DFT results

rhombohedral Al5N2P3 (R3m), -0.8% uniaxial deformation along [11-20] by DFT (PBEsol) → strain energy 0.385 meV per atom, longitudinal stress in uniaxial tension (+) or compression (−) -1.048 GPa
tetragonal CaNbNO2 (I4cm), fixed SrNbNO2 cell by DFT (PBEsol) → max. Γ phonon freq. (computed cell) 888.5 cm⁻¹
tetragonal Y3Sc2Ga2N7 (I4/mmm) by SevenNet-l3i5 (machine-learned potential) (remark: without LO-TO splitting) → ω_max(Γ) 714 cm⁻¹
monoclinic HSbS2 (C2/m), +2.4% isotropic strain within the (010) plane by MACE-MPA-0+D3(BJ) (machine-learned potential) → strain energy 2.840 meV per atom, avg. in-plane stress (+ = tension) 0.773 GPa
monoclinic Cs2Li3At5 (C2/m), +3.6% isotropic strain within the (100) plane by PET-MAD-S 1.6 (machine-learned potential) → mean atomic volume 45.7 Å³/atom
monoclinic Rb2SnCl2Br4 (C2/m) by DFT-LDA (remark: doubtful: it includes the strain energy of another functional's geometry) → heat of formation -1.56 eV per atom
tetragonal Zr4TiZn (P4/mmm) by HSE06 hybrid DFT → heat of formation -0.02 eV per atom
trigonal Pb2GeSi (P3m1) by HSE06 hybrid DFT → calculated VBM–CBM gap 0.00 eV